Computed values

amorphous gallium-zinc oxide (1:5 Ga:Zn), Zn atom (bonded to 3 O; to 4 O without the defect; 3.14 Å from the defect) at an O vacancy holding one H (charge -1; as H on metal; the missing O was bonded to 1 Ga and 2 Zn; nearest metals Ga at 1.5 Å, Zn at 1.5 Å, Zn at 1.9 Å, Zn at 3.1 Å and Zn at 3.2 Å) / HSE06 on r2SCAN geometries (remark: such values missed their lab check; a learned potential made the glass; it may ionize in a larger cell; metals trap two of the electrons, and in HSE06 such forms are almost never as stable as charge +1) / nuclear quadrupole coupling constant C_Q of ⁶⁷Zn 47.9 MHz
amorphous In-Zn oxide (In:Zn = 1:5), Zn atom (bonded to 4 O; 2.87 Å from the defect) at interstitial H (charge -1; as H on metal; nearest metals Zn at 1.6 Å, Zn at 1.7 Å, Zn at 2.9 Å, Zn at 3.2 Å and Zn at 3.2 Å) / HSE06 on r2SCAN geometries (remark: such values missed their lab check; a learned potential made the glass; usually not the lowest form at this charge; includes a lasting rearrangement of the glass) / nuclear quadrupole coupling constant C_Q of ⁶⁷Zn 8.7 MHz
amorphous Ga-Zn oxide (Ga:Zn = 2:1), Zn atom (bonded to 4 O; 3.72 Å from the defect) at an O vacancy (charge 0; the missing O was bonded to 2 Ga and 1 Zn; nearest metals Ga at 1.5 Å, Ga at 1.7 Å, Zn at 2.6 Å, Zn at 3.2 Å and Ga at 3.6 Å) / r2SCAN meta-GGA (remark: such values missed their lab check; a learned potential made the glass; the sign means little, as η is near 1) / nuclear quadrupole coupling constant C_Q of ⁶⁷Zn -12.9 MHz / asymmetry parameter of the nuclear quadrupole interaction 1
amorphous indium-zinc oxide (2:1 In:Zn), Zn atom (bonded to 4 O at 1.88 to 1.98 Å), pristine, quenched model 8 / HSE06 on r2SCAN geometries (remark: such values missed their lab check; a learned potential made the glass; the sign means little, as η is near 1) / nuclear quadrupole coupling constant C_Q of ⁶⁷Zn 16.0 MHz
amorphous indium-zinc oxide (1:3 In:Zn), Zn atom (bonded to 4 O; 2.35 Å from the defect) at interstitial H (charge +1; as a hydroxyl; nearest metals Zn at 2.3 Å, Zn at 2.5 Å, In at 2.6 Å, In at 2.9 Å and Zn at 2.9 Å) / r2SCAN meta-GGA (remark: such values missed their lab check; a learned potential made the glass; includes a lasting rearrangement of the glass) / nuclear quadrupole coupling constant C_Q of ⁶⁷Zn 25.5 MHz / asymmetry parameter of the nuclear quadrupole interaction 0.42
amorphous InGaZnO_x (In/Ga/Zn molar ratio 1/3/6), Zn atom (bonded to 4 O at 1.94 to 2.10 Å), pristine, quenched model 7 / HSE06 on r2SCAN geometries (remark: such values missed their lab check; a learned potential made the glass) / nuclear quadrupole coupling constant C_Q of ⁶⁷Zn 25.0 MHz
amorphous InGaZnO_x (In/Ga/Zn molar ratio 2/1/2), Zn atom (bonded to 4 O; 3.94 Å from the defect) at an O vacancy holding one H (charge -1; as H on metal; the missing O was bonded to 1 In, 1 Ga and 1 Zn; nearest metals Ga at 1.5 Å, Zn at 1.9 Å, In at 2.0 Å, Zn at 3.4 Å and Zn at 3.7 Å) / r2SCAN meta-GGA (remark: such values missed their lab check; a learned potential made the glass; it may ionize in a larger cell; metals trap two of the electrons, and in HSE06 such forms are almost never as stable as charge +1) / nuclear quadrupole coupling constant C_Q of ⁶⁷Zn -24.1 MHz / asymmetry parameter of the nuclear quadrupole interaction 0.35
amorphous In-Ga-Zn oxide (In:Ga:Zn = 1:1:2), Zn atom (bonded to 3 O and 1 H; to 4 O without the defect; 1.73 Å from the defect) at an O vacancy holding one H (charge -1; as H on metal; the missing O was bonded to 2 In and 2 Zn; nearest metals Zn at 1.7 Å, Zn at 2.0 Å, In at 2.1 Å, In at 2.1 Å and In at 3.1 Å) / LAK on r2SCAN geometries (remark: such values missed their lab check; a learned potential made the glass; it may ionize in a larger cell; metals trap two of the electrons, and in HSE06 such forms are almost never as stable as charge +1) / nuclear quadrupole coupling constant C_Q of ⁶⁷Zn -22.5 MHz
amorphous indium-zinc oxide (1:2 In:Zn), Zn atom (bonded to 4 O; 3.48 Å from the defect) at an O vacancy holding one H (charge +1; as H on metal; the missing O was bonded to 4 Zn; nearest metals Zn at 1.9 Å, Zn at 1.9 Å, Zn at 2.4 Å, Zn at 3.1 Å and Zn at 3.2 Å) / r2SCAN meta-GGA (remark: such values missed their lab check; a learned potential made the glass) / nuclear quadrupole coupling constant C_Q of ⁶⁷Zn -15.2 MHz / asymmetry parameter of the nuclear quadrupole interaction 0.73
amorphous In-Ga-Zn oxide (In:Ga:Zn = 1:1:4), Zn atom (bonded to 5 O; 2.65 Å from the defect) at interstitial H (charge +1; as a hydroxyl; nearest metals Zn at 2.4 Å, Zn at 2.4 Å, Zn at 2.5 Å, Zn at 2.7 Å and In at 2.7 Å) / r2SCAN meta-GGA (remark: such values missed their lab check; a learned potential made the glass; the sign means little, as η is near 1) / nuclear quadrupole coupling constant C_Q of ⁶⁷Zn 8.9 MHz / asymmetry parameter of the nuclear quadrupole interaction 0.95
amorphous In-Ga-Zn oxide (In:Ga:Zn = 2:3:1), Zn atom (bonded to 4 O at 1.85 to 2.02 Å), defect-free, quenched sample 7 / r2SCAN meta-GGA (remark: such values missed their lab check; a learned potential made the glass) / nuclear quadrupole coupling constant C_Q of ⁶⁷Zn -18.5 MHz / asymmetry parameter of the nuclear quadrupole interaction 0.62
amorphous gallium-zinc oxide (1:1 Ga:Zn), Zn atom (bonded to 4 O; 2.52 Å from the defect) at interstitial H (charge -1; as a hydroxyl; nearest metals Zn at 2.2 Å, Zn at 2.3 Å, Zn at 2.4 Å, Zn at 2.5 Å and Zn at 2.8 Å) / r2SCAN meta-GGA (remark: such values missed their lab check; a learned potential made the glass; metals trap two of the electrons; includes a lasting rearrangement of the glass; the sign means little, as η is near 1) / nuclear quadrupole coupling constant C_Q of ⁶⁷Zn -13.9 MHz / asymmetry parameter of the nuclear quadrupole interaction 1
amorphous gallium-zinc oxide (1:2 Ga:Zn), Zn atom (bonded to 4 O; 3.72 Å from the defect) at an O vacancy (charge 0; the missing O was bonded to 1 Ga and 2 Zn; nearest metals Zn at 1.3 Å, Ga at 1.6 Å, Zn at 2.2 Å, Zn at 3.4 Å and Ga at 3.4 Å) / LAK on r2SCAN geometries (remark: such values missed their lab check; a learned potential made the glass) / nuclear quadrupole coupling constant C_Q of ⁶⁷Zn 32.6 MHz
amorphous InGaZnO_x (In/Ga/Zn molar ratio 1/3/2), Zn atom (bonded to 4 O; 2.57 Å from the defect) at interstitial H (charge +1; as a hydroxyl; nearest metals Ga at 2.4 Å, Zn at 2.6 Å, Ga at 2.7 Å, Ga at 2.9 Å and Zn at 3.0 Å) / LAK on r2SCAN geometries (remark: such values missed their lab check; a learned potential made the glass) / nuclear quadrupole coupling constant C_Q of ⁶⁷Zn 17.1 MHz
amorphous InGaZnO_x (In/Ga/Zn molar ratio 1/2/1), Zn atom (bonded to 4 O; 3.85 Å from the defect) at an O vacancy holding two H (charge +2; as one H on metal and a hydroxyl; the missing O was bonded to 2 In, 1 Ga and 1 Zn; nearest metals Zn at 2.0 Å, In at 2.2 Å, In at 2.3 Å, Ga at 2.5 Å and In at 3.4 Å) / HSE06 on r2SCAN geometries (remark: such values missed their lab check; a learned potential made the glass) / nuclear quadrupole coupling constant C_Q of ⁶⁷Zn 15.0 MHz
amorphous indium-zinc oxide (1:1 In:Zn), Zn atom (bonded to 5 O; to 4 O without the defect; 3.30 Å from the defect) at interstitial H (charge -1; as a hydroxyl; nearest metals Zn at 2.3 Å, In at 2.5 Å, Zn at 2.5 Å, Zn at 2.7 Å and In at 3.0 Å) / HSE06 on r2SCAN geometries (remark: such values missed their lab check; a learned potential made the glass; it may ionize in a larger cell; metals trap two of the electrons, and in HSE06 such forms are almost never as stable as charge +1; includes a lasting rearrangement of the glass) / nuclear quadrupole coupling constant C_Q of ⁶⁷Zn -19.6 MHz
underdense amorphous InGaZnO₄ of density 5.24 g/cm³, Zn atom (neighbours O at 1.94, 1.95, 2.08 and 2.08 Å; nearest metal Zn at 3.09 Å; 2.57 Å from the defect) at interstitial H (charge +1; as a hydroxyl; nearest metals Zn at 2.5 Å, Zn at 2.6 Å, Ga at 3.3 Å, Zn at 3.4 Å and In at 3.4 Å) / r2SCAN meta-GGA (remark: such values missed their lab check; a learned potential made the glass; includes a lasting rearrangement of the glass) / nuclear quadrupole coupling constant C_Q of ⁶⁷Zn 24.2 MHz / asymmetry parameter of the nuclear quadrupole interaction 0.41
amorphous InGaZnO_x (In/Ga/Zn molar ratio 2/1/3), Zn atom (bonded to 4 O; 3.61 Å from the defect) at interstitial H (charge -1; as H on metal; nearest metals Zn at 1.7 Å, Zn at 1.9 Å, Zn at 2.5 Å, Zn at 2.8 Å and Zn at 3.1 Å) / HSE06 on r2SCAN geometries (remark: such values missed their lab check; a learned potential made the glass; usually not the lowest form at this charge; includes a lasting rearrangement of the glass; the sign means little, as η is near 1) / nuclear quadrupole coupling constant C_Q of ⁶⁷Zn 23.6 MHz
amorphous InGaZnO_x (In/Ga/Zn molar ratio 5/1/3), Zn atom (bonded to 5 O; 2.49 Å from the defect) at interstitial H (charge +1; as a hydroxyl; nearest metals Zn at 2.4 Å, Zn at 2.5 Å, Zn at 2.5 Å, In at 2.6 Å and In at 2.7 Å) / HSE06 on r2SCAN geometries (remark: such values missed their lab check; a learned potential made the glass; the structure isn't a minimum in HSE06; includes a lasting rearrangement of the glass; the sign means little, as η is near 1) / nuclear quadrupole coupling constant C_Q of ⁶⁷Zn 13.9 MHz
amorphous gallium-zinc oxide (5:1 Ga:Zn), Zn atom (bonded to 3 O; 2.86 Å from the defect) at interstitial H (charge -1; as H on metal; nearest metals Ga at 1.6 Å, Ga at 2.6 Å, Ga at 2.7 Å, Ga at 2.8 Å and Zn at 2.9 Å) / LAK on r2SCAN geometries (remark: such values missed their lab check; a learned potential made the glass; usually not the lowest form at this charge) / nuclear quadrupole coupling constant C_Q of ⁶⁷Zn 53.0 MHz